Computed values

hexagonal MgCuP in P-62m, no. 189 by PET-OMat-S (machine-learned potential) (remark: without LO-TO splitting) -> highest optical phonon frequency at Γ 321 cm-1
orthorhombic Sc2ZrO in Cmmm, no. 65 by MACE-MPA-0 (machine-learned potential) (remark: without LO-TO splitting) -> highest optical phonon frequency at Γ 425 cm-1
TiAgIn in P63/mmc by GGA-PBEsol (remark: without LO-TO splitting) -> highest optical phonon frequency at Γ 197 cm-1
tetragonal Ta2Nb in I4/mmm, no. 139 by MACE-MPA-0 (machine-learned potential) (remark: without LO-TO splitting) -> highest optical phonon frequency at Γ 166 cm-1
orthorhombic CdHg4Se3Te2 in Imm2, no. 44 by Stillinger-Weber (force field) (remark: without LO-TO splitting) -> highest optical phonon frequency at Γ 232 cm-1
CaSiN2 in I-42d by GGA-PBEsol (remark: without LO-TO splitting) -> highest optical phonon frequency at Γ 896 cm-1
Ti3Co2 in P4/mmm by GGA-PBEsol (remark: without LO-TO splitting) -> highest optical phonon frequency at Γ 305 cm-1
cubic NbCoNiAl in F-43m, no. 216 by GGA-PBEsol (remark: without LO-TO splitting) -> highest optical phonon frequency at Γ 312 cm-1
tetragonal ordered Hf0.5Zr2.5In2 in P4/mmm, no. 123 by PET-OMat-S (machine-learned potential) (remark: without LO-TO splitting) -> highest optical phonon frequency at Γ 180 cm-1
monoclinic Na2Tl3Br5 in C2/m, no. 12 by PET-OMat-S (machine-learned potential) (remark: without LO-TO splitting) -> highest optical phonon frequency at Γ 134 cm-1
monoclinic Rb2SrSn2Se4 in C2/m, no. 12 by GGA-PBEsol (remark: without LO-TO splitting) -> highest optical phonon frequency at Γ 201 cm-1
orthorhombic ordered W0.25Mo0.75C in Pmn21, no. 31 by PET-OMAD-S (machine-learned potential) (remark: without LO-TO splitting) -> highest optical phonon frequency at Γ 749 cm-1
RuIrNi2Al4 in R-3m by GGA-PBEsol (remark: without LO-TO splitting) -> highest optical phonon frequency at Γ 346 cm-1
triclinic Au6Cu3Ga2 in P-1, no. 2 by GGA-PBEsol (remark: without LO-TO splitting) -> highest optical phonon frequency at Γ 196 cm-1
rhombohedral Ti2Ir3Sn2 in R3m, no. 160 by PET-OMat-S (machine-learned potential) (remark: without LO-TO splitting) -> highest optical phonon frequency at Γ 247 cm-1
orthorhombic Cd3Hg2S4Te in Imm2, no. 44 by Stillinger-Weber (force field) (remark: without LO-TO splitting) -> highest optical phonon frequency at Γ 374 cm-1
hexagonal ordered W0.25Mo0.75Ru in P-6m2, no. 187 by GGA-PBEsol (remark: without LO-TO splitting) -> highest optical phonon frequency at Γ 230 cm-1
orthorhombic Ti3PN in Cmcm, no. 63 by PET-MAD-S 1.6 (machine-learned potential) (remark: without LO-TO splitting) -> highest optical phonon frequency at Γ 607 cm-1
rhombohedral La2SeF2Cl2 in R-3m, no. 166 by rVV10 (remark: without LO-TO splitting) -> highest optical phonon frequency at Γ 313 cm-1
tetragonal Rb3O4F in I4/mmm, no. 139 by SevenNet-l3i5 (machine-learned potential) (remark: without LO-TO splitting) -> highest optical phonon frequency at Γ 1158 cm-1
monoclinic Ag3Al7 in C2/m, no. 12 by EAM (force field) (remark: without LO-TO splitting) -> highest optical phonon frequency at Γ 287 cm-1
monoclinic CaAuInGa in C2/m, no. 12 by GGA-PBEsol (remark: without LO-TO splitting) -> highest optical phonon frequency at Γ 202 cm-1
monoclinic FeBi2F8 in C2/m, no. 12 by GGA-PBEsol (remark: without LO-TO splitting) -> highest optical phonon frequency at Γ 494 cm-1
tetragonal Sc5Rh4Sn in P4/mmm, no. 123 by PET-OMAD-S (machine-learned potential) (remark: without LO-TO splitting) -> highest optical phonon frequency at Γ 305 cm-1